MACE-MPA-0 (machine-learned potential) run on AlPtLaGe in Cmcm, under uniaxial strain of +2% in the [010] direction finished: energy relative to the unstrained cell = 2.107 meV/atom, uniaxial stress, positive in tension = 1.553 GPa
SevenNet-l3i5 (machine-learned potential) run on AlInTe2 in Cm, under uniaxial strain of +3% in the [100] direction finished: energy relative to the unstrained cell = 2.871 meV/atom, uniaxial stress, positive in tension = 0.912 GPa
PET-OMat-S+D3(BJ) (machine-learned potential) run on ZrHfSe10 in Amm2, -2.4% equibiaxial strain in (001) finished: energy relative to the unstrained cell = 10.13 meV/atom, mean in-plane stress, positive in tension = -2.772 GPa
PET-OMAD-S (machine-learned potential) run on RuNb3 in Cmcm, biaxially strained by +3% in the (001) plane, cell otherwise fixed finished: energy relative to the unstrained cell = 36.57 meV/atom, mean in-plane stress, positive in tension = 11.24 GPa
PET-OMAD-S (machine-learned potential) run on Ge3Si2C in P3m1, +1% equibiaxial strain in (10-10) finished: energy relative to the unstrained cell = 2.159 meV/atom, mean in-plane stress, positive in tension = 1.913 GPa
DFT-PBEsol run on N-Nb2O5, biaxially strained by +2% in the (001) plane, cell otherwise fixed finished: energy relative to the unstrained cell = 14.65 meV/atom, mean in-plane stress, positive in tension = 7.952 GPa
HSE06+D3 run on HfS2Br2 in C2/m, +4.5% equibiaxial strain in (001) (remark: doubtful: two programs disagree under rev-vdW-DF2) finished: energy relative to the unstrained cell = 27.75 meV/atom
PET-MAD-S 1.6+D3(BJ) (machine-learned potential) run on Cd4PbSe5 in Imm2, under uniaxial strain of -1.5% in the [001] direction finished: energy relative to the unstrained cell = 0.229 meV/atom, uniaxial stress, positive in tension = -0.161 GPa